{"compound": "TaIr", "space_group": "Pmma", "system": "W substituting for Ta (site 1 of 2), 1 in 12", "method": "r2SCAN meta-GGA", "a [angstrom]": 13.76, "unit-cell edge length b [angstrom]": 2.852, "c-axis lattice parameter [angstrom]": 4.825, "mean distance between the dopant and its 12 nearest neighbours [angstrom]": 2.798, "ΔV/V (per-atom volumes) [%]": -0.524}
{"compound": "americium oxychloride (AmOCl)", "space_group": "#129", "method": "DFT (PBEsol)", "a [angstrom]": 3.946, "c-axis lattice parameter [angstrom]": 6.682, "mass density [g cm⁻³]": 9.402, "average nearest-neighbour interatomic distance [angstrom]": 2.541, "smallest interatomic separation [angstrom]": 2.296, "lab value": "a = 4 Å, density 8.95 g/cm³ (X-ray diffraction)"}